DFT results

1. La6Zn2O10(O2) (Cm): DFT (r2SCAN) G-modulus 35 GPa, Young's modulus of elasticity 96 GPa